Calculated properties

As on Ga's site with added H near the interface of Al2O3 on As-terminated In0.5Ga0.5As(001), 5.5 Å into the In0.5Ga0.5As from interface 1, the upper As-terminated (001) face of In0.5Ga0.5As against Al2O3 by HISS (remark: one site in one model; one charge is only metastable; the passivant doesn't stay bonded at the defect; the same calculation in HSE06 missed its lab check) -> transition level above valence band of In0.5Ga0.5As (+1/0) 0.87 eV
As vacancy near the heterointerface of In0.5Ga0.5As grown pseudomorphically on InP(001), 3.7 Å from interface 1 on the In0.5Ga0.5As side, at a site with 2 Ga and 2 In nearest neighbours by HISS (remark: one site in one model; a metastable level in HSE06; the same calculation in HSE06 missed its lab check) -> transition level above valence band of In0.5Ga0.5As (+3/+2) 0.23 eV